We ran r²SCAN+rVV10 on 3-atom Zn cluster on the W(110) surface (energetically best arrangement flat on the substrate) and found that its closest Zn···Zn contact within the cluster is 2.64 Å, its shortest distance to a surface W atom is 2.56 Å, its Q$_{Bader}$ of the cluster is -0.24 e, its total Hirshfeld spin moment of the cluster is 0.0 Bohr magnetons and its cluster/support interaction energy with the isolated cluster kept at its adsorbed geometry (positive for attraction) is 5.94 eV.
We ran PBEsol ΔSCF on r²SCAN+rVV10 geometries on a surface Co atom (bonded to 9 Co, and to C of the adsorbate; 0.1 Å above the adsorbate-free surface's top heavy atom; one of 6 alike) beside reacted AlMe3 (split into CH3Al (on Co) and 2 × CH3 (on Co)) on bare Co(0001) (coverage 1.19 per nm²) (remark: its lab check passed, but had no case like this; its calibration, in a metal, may not carry over; other products may be lower; about the mean of a spin-split line) and found that its Fermi-referenced Co 2p3/2 XPS binding energy calibrated to a single measured peak is 778.25 eV.